Q: What does DFT (r2SCAN) give for an O atom (bonded to 2 Ga and 1 Zn; 3.61 Å from the defect) at an O vacancy (charge 0; the missing O was bonded to 1 In and 2 Zn; nearest metals In at 1.7 Å, Zn at 1.7 Å, Zn at 2.9 Å, Ga at 3.1 Å and Ga at 3.3 Å) in amorphous InGaZnO4 of low density (5.24 g/cm³) (remark: not checked against measurements; a learned potential made the glass; with the core hole its sign may differ)?
A: The initial-state O 1s binding-energy shift (relative to its element's mean in the defect-free film) is 1.01 eV and the initial-state O 1s binding-energy shift (relative to the same atom without the defect) is 0.57 eV.

Q: What does DFT (r2SCAN) give for an O atom (bonded to 2 In, 1 Ga and 1 Zn; 3.25 Å from the defect) at an O vacancy holding one H (charge -1; as H on metal; the missing O was bonded to 3 In and 1 Zn; nearest metals Ga at 1.6 Å, In at 1.7 Å, In at 2.4 Å, Zn at 3.0 Å and In at 3.6 Å) in amorphous In-Ga-Zn oxide (In:Ga:Zn = 2:1:1) (remark: not checked against measurements; a learned potential made the glass; metals trap two of the electrons, and in HSE06 such forms are almost never as stable as charge +1; without the cell's charged background, about 0.2 eV higher per unit of positive charge; with the core hole its sign may differ)?
A: The initial-state O 1s binding-energy shift (relative to its element's mean in the defect-free film) is -0.05 eV and the initial-state O 1s binding-energy shift (relative to the same atom without the defect) is -0.15 eV.

Task: estimate the DFT (r2SCAN) result for an O atom (bonded to 1 In, 1 Ga and 1 Zn; 3.31 Å from the defect) at interstitial H (charge -1; as H on metal; nearest metals Zn at 1.7 Å, In at 1.9 Å, Zn at 3.2 Å, Ga at 3.3 Å and Ga at 3.3 Å) in amorphous oxide with a metal composition of In:Ga:Zn = 1:1:2 (remark: not checked against measurements; a learned potential made the glass; usually not the lowest form at this charge; without the cell's charged background, about 0.2 eV higher per unit of positive charge; with the core hole its sign may differ).
Answer: initial-state O 1s binding-energy shift (relative to its element's mean in the defect-free film) 0.07 eV and initial-state O 1s binding-energy shift (relative to the same atom without the defect) 0.02 eV

Task: estimate the DFT (r2SCAN) result for an O atom (bonded to 3 In; 3.06 Å from the defect) at interstitial H (charge -1; as H on metal; nearest metals In at 1.8 Å, In at 1.9 Å, Ga at 2.8 Å, Ga at 3.0 Å and Ga at 3.7 Å) in amorphous In-Ga oxide (In:Ga = 3:1) (remark: not checked against measurements; a learned potential made the glass; usually not the lowest form at this charge; without the cell's charged background, about 0.2 eV higher per unit of positive charge; with the core hole its sign may differ).
Answer: initial-state O 1s binding-energy shift (relative to its element's mean in the defect-free film) -0.47 eV and initial-state O 1s binding-energy shift (relative to the same atom without the defect) -0.20 eV

Q: What does DFT (r2SCAN) give for an O atom (bonded to 3 Zn; 3.45 Å from the defect) at an O vacancy (charge 0; the missing O was bonded to 4 Zn; nearest metals Zn at 1.5 Å, Zn at 1.6 Å, Zn at 2.3 Å, Zn at 2.4 Å and Zn at 3.6 Å) in amorphous Ga-Zn mixed oxide with a molar Ga-to-Zn ratio of 1:5 (remark: not checked against measurements; a learned potential made the glass; with the core hole its sign may differ)?
A: The initial-state O 1s binding-energy shift (relative to its element's mean in the defect-free film) is -1.06 eV and the initial-state O 1s binding-energy shift (relative to the same atom without the defect) is -0.12 eV.

Task: estimate the DFT (r2SCAN) result for an O atom (bonded to 2 Ga and 1 Zn; 2.91 Å from the defect) at interstitial H (charge +1; as a hydroxyl; nearest metals Ga at 2.3 Å, Ga at 2.5 Å, Zn at 2.6 Å, In at 2.7 Å and Zn at 3.2 Å) in amorphous oxide with a metal composition of In:Ga:Zn = 2:2:1 (remark: not checked against measurements; a learned potential made the glass; without the cell's charged background, about 0.2 eV higher per unit of positive charge; with the core hole its sign may differ).
Answer: initial-state O 1s binding-energy shift (relative to its element's mean in the defect-free film) 0.59 eV and initial-state O 1s binding-energy shift (relative to the same atom without the defect) 0.09 eV

Task: estimate the DFT (r2SCAN) result for an O atom (bonded to 1 In, 1 Ga and 2 Zn; 2.96 Å from the defect) at an O vacancy holding one H (charge +1; as H on metal; the missing O was bonded to 2 In, 1 Ga and 1 Zn; nearest metals Zn at 1.9 Å, In at 2.2 Å, Ga at 2.4 Å, In at 2.6 Å and Zn at 3.1 Å) in amorphous In-Ga-Zn oxide (In:Ga:Zn = 2:1:2) (remark: not checked against measurements; a learned potential made the glass; without the cell's charged background, about 0.2 eV higher per unit of positive charge; with the core hole its sign may differ).
Answer: initial-state O 1s binding-energy shift (relative to its element's mean in the defect-free film) 0.35 eV and initial-state O 1s binding-energy shift (relative to the same atom without the defect) 0.10 eV

Q: What does DFT (r2SCAN) give for an O atom (bonded to 3 Ga; 3.24 Å from the defect) at interstitial H (charge +1; as a hydroxyl; nearest metals Ga at 2.3 Å, Ga at 2.4 Å, Ga at 2.4 Å, Ga at 2.8 Å and Ga at 3.0 Å) in amorphous-phase Ga2O3 (remark: not checked against measurements; a learned potential made the glass; without the cell's charged background, about 0.2 eV higher per unit of positive charge; with the core hole its sign may differ)?
A: The initial-state O 1s binding-energy shift (relative to its element's mean in the defect-free film) is 0.38 eV and the initial-state O 1s binding-energy shift (relative to the same atom without the defect) is 0.13 eV.

Task: estimate the DFT (r2SCAN) result for an O atom (bonded to 2 Ga and 1 Zn; to 2 Ga and 2 Zn without the defect; 3.03 Å from the defect) at an O vacancy (charge 0; the missing O was bonded to 1 In, 2 Ga and 1 Zn; nearest metals In at 1.4 Å, Ga at 1.8 Å, Zn at 2.5 Å, Ga at 2.5 Å and Ga at 3.5 Å) in amorphous oxide with a metal composition of In:Ga:Zn = 1:2:1 (remark: not checked against measurements; a learned potential made the glass; with the core hole its sign may differ).
Answer: initial-state O 1s binding-energy shift (relative to its element's mean in the defect-free film) -0.05 eV and initial-state O 1s binding-energy shift (relative to the same atom without the defect) -0.06 eV

Task: estimate the DFT (r2SCAN) result for an O atom (bonded to 2 Ga and 1 Zn; 2.69 Å from the defect) at interstitial H (charge -1; as H on metal; nearest metals Ga at 1.5 Å, Zn at 2.5 Å, In at 2.5 Å, Ga at 3.0 Å and Zn at 3.4 Å) in amorphous In-Ga-Zn oxide (In:Ga:Zn = 1:3:2) (remark: not checked against measurements; a learned potential made the glass; usually not the lowest form at this charge; without the cell's charged background, about 0.2 eV higher per unit of positive charge; with the core hole its sign may differ).
Answer: initial-state O 1s binding-energy shift (relative to its element's mean in the defect-free film) -0.45 eV and initial-state O 1s binding-energy shift (relative to the same atom without the defect) -0.23 eV

Task: estimate the DFT (r2SCAN) result for an O atom (bonded to 3 Ga; to 1 In and 3 Ga without the defect; 3.28 Å from the defect) at an O vacancy (charge +2; the missing O was bonded to 1 In and 2 Ga; nearest metals Ga at 2.4 Å, In at 2.5 Å, Ga at 2.9 Å, Ga at 2.9 Å and Ga at 3.3 Å) in amorphous oxide with a metal composition of In:Ga:Zn = 1:4:1 (remark: not checked against measurements; a learned potential made the glass; without the cell's charged background, about 0.2 eV higher per unit of positive charge; with the core hole its sign may differ).
Answer: initial-state O 1s binding-energy shift (relative to its element's mean in the defect-free film) 0.43 eV and initial-state O 1s binding-energy shift (relative to the same atom without the defect) 0.29 eV